Computed values

According to r2SCAN+D4, triclinic HgAlCl4 (P-1) has a magnetic moment of 0.00 μB per atom.